First-principles data

| Compound | Symmetry | System | Theory | Remark | Result |
|---|---|---|---|---|---|
| rutile SnO2 | P42/mnm | Zn on Sn's site, net spin 3 μB at charge +1 and 2 μB at charge 0 | HISS | the same atoms are lower as another defect | configuration-coordinate difference ΔQ between the q = +1 and q = 0 equilibrium geometries 3.59 amu^½ Å; maximum atomic displacement between charge states +1 and 0 0.29 Å |
| O-vacancy defect near the interface between HfO<sub>2</sub> and Ge(001) | - | in amorphous HfO<sub>2</sub>, 5.7 Å from interface 1 (HfO<sub>2</sub> on the top Ge(001) surface), site bonded to 3 Hf | HISS | one site in one model; shallow levels aren't counted; a lower structure may be missing | charge state of lowest formation energy over the whole Ge band gap 2 e |
| aqueous species Ce(C<sub>5</sub>HF<sub>6</sub>O<sub>2</sub>)(H<sub>2</sub>O)<sub>6</sub>²⁺ | - | square antiprismatic, doublet, ligand bound by 2 carbonyl O; ligand, in any protonation state: hexafluoroacetylacetonate | B3LYP-D4/C-PCM with no outer waters | - | harmonic frequency of the highest-energy normal mode 3837 cm^-1 |
| the reaction CH3OH* → CH3O* + H* on Ru(10-15) precovered with 2.2 tmm per nm² | - | 1.35 nm² cell, tmm: trimethylenemethane | RPBE//rev-vdW-DF2 | the layer has a lower arrangement that the search missed; counts from the reactant's rearranged layer; the top may be too high, as its layer is in a higher form than the reactant's; the search may have missed a lower arrangement of the layer | change in transition-state energy from the clean surface, with both energies relative to the gas 0.06 eV |
| HfS2 (P-3m1) with Ta on 11.1% of the Hf sites (1.7×10²¹ cm⁻³) | - | bulk layered crystal, periodic array of neutral dopants, at the undoped r2SCAN+rVV10 lattice, no spin-orbit coupling | r2SCAN on r2SCAN+rVV10 geometries | not checked against measurements | Ta d-band center (majority spin, in the conduction band) relative to the valence band maximum 1.46 eV; bottom edge of the Ta d level (majority spin) in the CB relative to the VBM 1.11 eV; majority-spin Ta d band top in the conduction band, referenced to the valence band maximum 1.77 eV; occupation of the Ta d level in the conduction band in the majority-spin channel 28 %; tantalum share of the majority-spin Ta d band in the conduction band 48 % |
| wurtzite zinc oxide | - | silicon–lithium defect pair (Si<sub>Zn</sub>–Li<sub>Zn</sub>), most stable geometry for each charge state | DD-r2SCAN | not checked against measurements | relaxation volume at charge +1, Fermi level at the top of the valence band -4.7 Å3; trace of the relaxation volume tensor for q = +1, E<sub>F</sub> at the CBM -2.2 Å3; strain derivative of the defect formation energy, dE_f/dε, for biaxial tension in the (001) plane, q = +1, E<sub>F</sub> at the VBM 30 meV/%; dE_f/dε for uniaxial stress ∥ [100] (ε > 0 in tension, q = +1, E<sub>F</sub> = E<sub>VBM</sub>, min. over orientations) 6 meV/%; maximum strain derivative of the defect formation energy over orientations, uniaxial tension along [100], charge state +1, Fermi level at the VBM 12 meV/% |
| amorphous In-Ga oxide (In:Ga = 2:1) | - | O atom (bonded to 2 In and 1 Ga at 1.80 to 2.32 Å), defect-free, quenched sample 3 | r2SCAN meta-GGA | such values missed their lab check; a learned potential made the glass | C_Q(¹⁷O) 4.54 MHz; quadrupole asymmetry parameter η 0.20 |
| amorphous indium zinc oxide with an atomic In:Zn ratio of 2:1 | - | O atom (bonded to 3 In and 1 Zn; 3.03 Å from the defect) at interstitial H (charge -1; as a hydroxyl; nearest metals Zn at 2.1 Å, Zn at 2.4 Å, In at 2.7 Å, In at 2.8 Å and In at 2.9 Å) | HSE06 on r2SCAN geometries | such values missed their lab check; a learned potential made the glass; it may ionize in a larger cell; metals trap two of the electrons, and in HSE06 such forms are almost never as stable as charge +1 | C_Q(¹⁷O) 1.97 MHz |
| amorphous In-Ga-Zn oxide (In:Ga:Zn = 4:1:1) | - | In atom (bonded to 6 O; 3.72 Å from the defect) at interstitial H (charge -1; as H on metal; nearest metals Ga at 1.6 Å, In at 2.8 Å, In at 3.1 Å, In at 3.3 Å and Ga at 3.3 Å) | LAK on r2SCAN geometries | such values missed their lab check, which had only other elements; a learned potential made the glass; usually not the lowest form at this charge | nuclear quadrupole interaction constant C_Q(¹¹⁵In) -215 MHz |
| oxidation of the In–As bond in the InAs cluster model In(OH)<sub>2</sub>(H<sub>2</sub>O)-AsH<sub>2</sub> by H<sub>2</sub>O<sub>2</sub> in aqueous solution | - | explicit solvation by 2 extra waters, 1 molar etchant, oxidation in more than one elementary step | ωB97M-V/C-PCM//B3LYP-D4 | this method missed its lab check; probably too high, as this functional overestimates saddles with a long O-O bond; includes the metal's uptake of water; the metal may hold too few waters | Gibbs energy at 25 °C of the 2nd TS (forming bond As–O, breaking bonds In–As and O–O, one hydrogen transfer) minus that of the separated reactants 103.0 kJ/mol |
| HfZrO<sub>4</sub> (HZO) | No. 7 | silicon–carbon defect pair (Si<sub>Hf</sub>–C<sub>O</sub>), polar orthorhombic phase, Hf and Zr in alternate (001) planes, charge -2, at a 4-fold site of O, C1 symmetry, local vibrational mode: the 3rd highest of 3 | HSE06 at r2SCAN's lattice | its lab check passed, but had no case like this; the structure may be metastable in r2SCAN; may lie within the host's longitudinal optical band | harmonic wavenumber 804 cm^-1 |
| InGaZnO<sub>4</sub> (amorphous, surface OH: 6.9 nm⁻²) | - | band of the Al-O stretch of O bonded to Al, In and Zn (mixed with the Zn-O stretch of O bonded to Al, In and Zn; the higher in wavenumber of 2 such; one mode per cell) at the reacting site after the step O-H* + O-AlCl2* → (O)2AlCl* + HCl (earlier: AlCl3 monomer binds at O-H and loses Cl as HCl), cell area 1.2 nm² | GGA-PBEsol | not checked against measurements; one small patch, and a learned potential made the glass; other bonds also changed, which the equation doesn't show; the product may have lower forms; rough, from few k-points | infrared intensity per cell, sum of the two in-plane polarizations 71 km/mol |
| polar orthorhombic (Pca21) ZrO<sub>2</sub> with Sc on 6.25% of the cation sites and V on 6.25% of the cation sites | - | unstressed, a single quasi-random Zr<sub>28</sub>Sc<sub>2</sub>V<sub>2</sub>O<sub>64</sub> supercell, uniform P reversal in which polar and spacer layers trade places | DFT-LDA | the same calculation in r2SCAN+rVV10 missed its lab check; real films switch at far lower fields | forward-switching intrinsic E<sub>c</sub>, from the steepest gradient of the energy–polarization path 7.2 MV/cm; intrinsic E<sub>c</sub> from the steepest slope of the path (backward) 7.2 MV/cm |
| 3C-silicon carbide | No. 216 | zinc on the silicon site (Zn<sub>Si</sub>), overall spin moment 1 μB when the defect charge is -1, 0 μB when it is -2 | r2SCAN meta-GGA | from an extrapolated curve; such values missed their lab check | reorganization energy in charge state -1, from the optimized geometry of charge state -2 0.29 eV; Huang–Rhys factor on the q = -1 potential energy surface, starting from the q = -2 structure 5.1 |
| hydroxylated α-cristobalite SiO<sub>2</sub>(101) (single silanols, 4.9 OH/nm²) | - | reaction Al-O-H* + Sn(NMe2)4 → Al-O-Sn(NMe2)3* + HNMe2 (next cycle's ligand exchange; following O-H* + AlMe3 → O-AlMe2* + CH4 and then O-AlMe2* + H2O → O-AlMe(OH)* + CH4 and then O-AlMe(OH)* + H2O → O-Al(OH)2* + CH4; the grafted Al is bonded to one O and one OH of the surface), 1.63 nm² supercell | transition-state theory on HSE06-D3(BJ)//r2SCAN+rVV10 | r2SCAN+rVV10 missed its lab check on barriers; a barrierless path may exist; a lower path may exist; the products lie above the transition state; the starting surface has a lower form | log10 of the rate constant (s⁻¹) for reaction from the adsorbed state at 100 °C 10.2; log10 of the rate constant (s⁻¹) for reaction from the adsorbed state at 200 °C 10.8; log10 of the rate constant (s⁻¹) for reaction from the adsorbed state at 300 °C 11.1; log10 of the rate constant (s⁻¹) for reaction from the adsorbed state at 400 °C 11.4 |
| amorphous gallium zinc oxide with an atomic Ga:Zn ratio of 2:1 | - | O atom (bonded to 2 Ga and 2 Zn; 3.87 Å from the defect) at interstitial H (charge +1; as a hydroxyl; nearest metals Ga at 2.3 Å, Ga at 2.6 Å, Ga at 2.7 Å, Ga at 3.1 Å and Ga at 3.3 Å) | r2SCAN meta-GGA | such values missed their lab check; a learned potential made the glass; includes a lasting rearrangement of the glass | C_Q(¹⁷O) 3.47 MHz; quadrupole asymmetry parameter η 0.37 |
| NiSi (nickel monosilicide) | No. 62 | random substitution of nickel by copper, Ni-site fraction 6%, overall site fraction 3.1/100, no phonons, direction-averaged | LDA + Kubo-Greenwood on PBEsol geometries | the extrapolation to zero broadening is over 20% unsure; may be somewhat high, as the method gives the perfect crystal a resistivity too | ρ<sub>0</sub> 5.5 uOhm cm; ρ<sub>res</sub>/c (c = defect concentration) 1.8 μΩ cm per % of sites |
| the transition state of the gas-phase abstraction Ni(dmap)2 + CH3 → Ni(CH3N(CH2)CH2CH(CH3)O)(dmap) + CH4 | - | doublet path; dmap: 1-dimethylamino-2-propoxide | ωB97X-D3(BJ) | spin-contaminated | d(C–H) of the breaking bond 1.31 Å; Mayer bond order of the breaking C–H bond 0.54; d(C–H) of the forming bond 1.40 Å; MBO of the forming C–H bond 0.52 |
| Sb_Mo in a-MoN | - | average over sites | PBEsol on r2SCAN geometries | not checked against measurements; a learned potential made the glass; some hops differ from the host atom's; only 1 site gave a value; sites were chosen for an easy hop of the host's atom | binding energy to a neighboring Mo vacancy (positive = attractive) 1.41 eV; vacancy-hop activation energy relative to Mo self-diffusion (migration barrier difference minus binding energy) -2.05 eV |
| unsupported 6-cation-layer ZrO<sub>2</sub> (001) slab cleaved from the tetragonal P42/nmc phase | - | clean (2×1) slab, indexed to a 3.6 Å × 3.6 Å × 5.2 Å cell | HSE06 on r2SCAN+rVV10 geometries | not checked against measurements; it may have no barrier to the lower form; only metastable | surface energy γ (mean of both faces) 1.27 J m⁻²; energy with respect to the bulk monoclinic (P21/c) phase 437.5 meV per cation; absolute electrostatic potential energy difference between the vacuum regions on either side of the slab 0.00 eV |
| Cu<sub>2</sub>Al<sub>3</sub> | No. 164 | unsupported nanowire of diameter 0.86 nm with its axis along [0001], made, longitudinal transport at 300 K, one 20-atom Al<sub>12</sub>Cu<sub>8</sub> unit per period | PBEsol on rescaled r2SCAN geometries | not checked against measurements; very sensitive to the Fermi level | G<sub>ball</sub> (ΔE<sub>F</sub> = -0.2 eV) 4.08 G₀; G<sub>ball</sub> (ΔE<sub>F</sub> = -0.1 eV) 4.42 G₀; G<sub>ball</sub> (ΔE<sub>F</sub> = +0.1 eV) 1.90 G₀; G<sub>ball</sub> (ΔE<sub>F</sub> = +0.2 eV) 3.02 G₀ |
| 2H-MoSe<sub>2</sub>:Sn (P63/mmc, [Sn] = 6.7×10²⁰ cm⁻³, 4.17% of Mo sites) | - | layered crystal in bulk form, neutral dopant superlattice, r2SCAN+rVV10 cell parameters of the undoped host, SOC excluded | TASK on r2SCAN+rVV10 geometries | not checked against measurements | shift on doping of the fourth-lowest level into which the conduction band edge splits (majority spin) 0.154 eV; spectral weight of the fourth-lowest level into which the conduction band edge splits (majority spin) 19 %; shift on doping of the fifth-lowest level into which the conduction band edge splits (majority spin) 0.346 eV; spectral weight of the fifth-lowest level into which the conduction band edge splits (majority spin) 10 % |
| the aqueous cleavage of the Si-Si bond of SiHF2-SiH3 (a cluster model of silicon) by water (helped by NH3) | - | 3 further explicit waters, etchant at 1 mol/L, associative path | LC-ωPBE-D3(BJ)/SMD//B3LYP-D4 | this method missed its lab check | G<sub>rel</sub> of the product complex (25 °C, reference: infinitely separated reactants) -133.1 kJ/mol |
| MoSi2 | I4/mmm | F migration by the interstitial mechanism | r2SCAN meta-GGA | not checked against measurements | classical energy barrier to three-dimensional migration (no ZPE) 0.81 eV; zero-point-corrected energy barrier to three-dimensional migration 0.79 eV |
| HF + Sn(OH)<sub>3</sub>(OSnF<sub>3</sub>) → SnF<sub>4</sub> + Sn(OH)<sub>4</sub> (in water) | - | undissociated species, c = 1 mol/L, pure H2O as implicit solvent only | ωB97M-V/SMD//B3LYP-D4 | checked against only a few measurements; the continuum hydrates HF too weakly | reaction free energy at 25 °C -8.6 kJ/mol; electronic energy difference ΔE<sub>el</sub> (products minus reactants) 4.5 kJ/mol |
| cubic gallium phosphide | - | platinum on the gallium site (Pt<sub>Ga</sub>), overall spin moment 1 μB when the defect charge is -2, 0 μB when it is -3 | DD-r2SCAN | - | transition level ε(-2/-3) measured from the VBM 2.10 eV; transition level ε(-2/-3) measured down from the CBM 0.26 eV |
| bare anatase-phase TiO<sub>2</sub> (101) substrate | - | C atom (bonded to H, N and C; one of 2 alike) of intact adsorbed pyrrole, surface coverage 0.86 nm⁻² | HSE06 ΔSCF on r2SCAN+rVV10 geometries | not checked against measurements | core-level C 1s binding-energy shift (relative to C bonded to H, N and C in gaseous pyrrole) -0.35 eV |
| an extra Co atom in amorphous Na2Si2O5 | - | Fermi level at mid-gap | PBEsol on r2SCAN geometries | not checked against measurements; a learned potential made the glass | most stable charge state 2 e |
| interfacial diffusion of Mo along the N-terminated Rh(111)–TiN(111) coincidence boundary | - | near-coincidence 16:13 cell, rotated through 13.9°, TiN layer under -0.4% and -0.4% in-plane strain | r2SCAN meta-GGA | this method missed its lab check; an idealized interface | segregation energy from the Rh lattice interior, most stable bulk site as reference (negative = stable segregation) -0.47 eV |
| carbon-doped oxide (SiCOH) with one CH3 for every three Si (amorphous Si<sub>30</sub>C<sub>10</sub>O<sub>55</sub>H<sub>30</sub> model) | - | reaction Si-O + H2S → Si-SH + H-O of one molecule with one Si-O bond, r(Si–O) = 1.63 Å, θ(Si–O–Si) = 151°, one bond selected for low E<sub>product</sub>, attacked Si CN = 3 (O) + 1 (C), leaving O CN = 2 (Si) | transition-state theory on r2SCAN+rVV10 | not checked against measurements; the glass is a bond-switching model; no tunnelling or back reaction | log10 of the attempt frequency in s⁻¹ at 25 °C, including the zero-point energy factor 13.4; log10 of the first-order rate constant in s⁻¹ at 400 °C for a molecule adjacent to the bond 0.7; log10 of the number of reactions per bond per second at 400 °C when equilibrated with the gas at 1 bar -7.6; log10 of the attempt frequency in s⁻¹ at 400 °C, including the zero-point energy factor 12.7; log10 of the first-order rate constant in s⁻¹ at 900 °C for a molecule adjacent to the bond 5.6; log10 of the number of reactions per bond per second at 900 °C when equilibrated with the gas at 1 bar -2.0 |
| freestanding 1L h-BN | - | one impact of a neutral 35 eV Ar atom, incident along the normal, on a line that passes 0.71 Å from B at the top and 0.73 Å from N at the top, slab at 0 K, at the moment of the greatest force on the projectile | r2SCAN meta-GGA | not checked against measurements; one trajectory, not a mean | potential energy relative to the slab at rest and the projectile at infinity 16.11 eV |
| CaMgSi<sub>2</sub>O<sub>6</sub> in non-crystalline form | - | reaction Ca-O + NH3 → Ca-NH2 + H-O of one molecule with one Ca-O bond, arithmetic mean across 3 typical bonds | r2SCAN+rVV10 | barely checked against measurements; a learned potential made the glass; probably about 0.2 eV too low, to judge by coupled cluster on molecules; the search is unsure in glasses with a metal; many such bonds gave no path; at some sites the attacked bond doesn't fully break; at some sites it includes a lasting rearrangement of the glass; at some sites a higher saddle may lie on the way | reaction barrier measured from the free molecule and the empty glass 1.80 eV |